r²SCAN predicts that CrGeHf [P-62m, no. 189] (remark: metallic, and in good metals electrons carry most of the heat) has a bulk over shear modulus of 1.44, a longitudinal sound speed of 5.05 km/s, a transverse sound speed of 3.03 km/s, a mean sound speed of 3.35 km/s, a Debye temperature of 393 K and a minimum lattice thermal conductivity of 0.96 W/(m K).